formula	space group	case	theory	remark	result
D0c AlPt3	-	W substitutional on Pt (site 1 of 2), substitution level 1/24	rev-vdW-DF2	-	density of states N(E) averaged over approximately EF ± 0.4 eV 0.513 states/eV per atom
PtSnNbS6	P3m1, #156	Cr substitutional on Pt, substitution level 1/4	HSE06	-	density of states N(E) averaged over approximately EF ± 0.4 eV 0.284 states/eV per atom; spin polarisation near the Fermi level 27.28 %; net spin magnetic moment per cell 5.362 μ_B; largest local spin magnetic moment μ_spin 2.926 μ_B
InRu3Sc4	P4/mmm, #123	Zr substitutional on Sc, substitution level 1/16	r²SCAN+SOC	-	density of states N(E) averaged over approximately EF ± 0.4 eV 0.494 states/eV per atom
Sn3Cu2Au	P-3m1, #164	-	r2SCAN	-	density of states N(E) averaged over approximately EF ± 0.4 eV 0.307 states/eV per atom
Pt2ScGe	Cmcm, #63	-	r2SCAN	-	density of states N(E) averaged over approximately EF ± 0.4 eV 0.283 states/eV per atom; modulus of rigidity (Hill average) 61.62 GPa; Young's modulus (Voigt–Reuss–Hill average) 165.0 GPa; νH 0.339; speed of sound (longitudinal, polycrystalline) 4.467 km/s; aggregate shear-wave velocity VS 2.205 km/s
Yb3Si5	P31m, #157	Sn substitutional on Si (3-fold site), substitution level 1/15	mBEEF	-	density of states N(E) averaged over approximately EF ± 0.4 eV 0.356 states/eV per atom
Al7Ag4	P1, #1	-	HISS	-	density of states N(E) averaged over approximately EF ± 0.4 eV 0.252 states/eV per atom
AgCaF4	I4/mcm, #140	Cl substitutional on F, substitution level 1/16	PBEsol	doubtful: it relaxed to a cell whose proportions differ from the given one's by over 8%	density of states N(E) averaged over approximately EF ± 0.4 eV 0.439 states/eV per atom
Al3ZnSc3Si2	P-62m, #189	Au substitutional on Zn, 25% Au doping	PBEsol	-	density of states N(E) averaged over approximately EF ± 0.4 eV 0.509 states/eV per atom
Co2ZrSi2	I4/mmm	-	r²SCAN+rVV10	-	density of states N(E) averaged over approximately EF ± 0.4 eV 0.483 states/eV per atom
GaZn3Sr3	P-1, #2	Cu substitutional on Zn (next to 2 Zn), substitution level 1/12	PBEsol	-	density of states N(E) averaged over approximately EF ± 0.4 eV 0.685 states/eV per atom
TaRuNi4	F-43m	-	GAM	-	density of states N(E) averaged over approximately EF ± 0.4 eV 1.292 states/eV per atom; spin polarisation near the Fermi level -26.94 %; largest local spin magnetic moment μ_spin 0.546 μ_B
MoNb2Zr3N6	P-6m2, #187	-	r2SCAN	-	density of states N(E) averaged over approximately EF ± 0.4 eV 0.432 states/eV per atom
YPtPdIn	P63mc	Sr substituting for Y, 1 in 8	r2SCAN	-	density of states N(E) averaged over approximately EF ± 0.4 eV 0.501 states/eV per atom
Mg3IrGa3Ge2	P31m	-	vdW-DF2	-	density of states N(E) averaged over approximately EF ± 0.4 eV 0.340 states/eV per atom
ZnNi4U	F-43m, #216	Cu substitutional on Zn, substitution level 1/4	HISS	-	density of states N(E) averaged over approximately EF ± 0.4 eV 0.624 states/eV per atom